Al₂ScN₃ [P3m1, trigonal], ε_[11̄00] = +4.5%, uniaxial
functional: AM05
mean electron effective mass: 0.77 electron masses

TaC [R-3m]
functional: LDA
density: 12.20 g/cm³
mean distance to the nearest neighbour: 1.776 Å
lattice constant a: 3.111 Å
lattice constant c: 18.80 Å
mean distance from the Ta site to its 3 nearest neighbours: 2.121 Å
lab value: TaC (Fm-3m): density = 14.48 g/cm³ (theoretical density)

α-Zr [P6₃/mmc, hexagonal], at 8 GPa
functional: r²SCAN
computed band gap: 0.00 eV
lab value: Zr (hexagonal, P63/mmc) at ambient pressure: band gap = 0 eV (a metal, no gap)

PdCo [R3̄m, rhombohedral], (0001)-plane biaxial strain: -0.75%
functional: PBEsol
remark: not the ground state
lattice constant a: 2.624 Å
lattice constant c: 12.69 Å
density: 10.88 g/cm³
mean distance to the nearest neighbour: 2.602 Å
shortest distance from Co to its first shell of neighbours: 2.602 Å
longest distance from Co to its first shell of neighbours: 2.624 Å

Sc2InGaO6 [R3]
functional: HSEsol
computed smallest direct gap: 5.523 eV

Mg₂YPO₆ [Cc, monoclinic]
functional: PBE0
computed band gap: 6.05 eV

Rb₄Mg₃NiF₁₂ [Cmmm, orthorhombic]
functional: PBE+U
volume: 14.0 Å³ per atom

LiNO₃ [R3m, rhombohedral]
functional: PBE+D3
remark: doubtful: it includes the strain energy of another functional's geometry
formation energy: -0.92 eV per atom
lab value: LiNO3 (R-3c): formation enthalpy = -483.1 kJ/mol (298 K)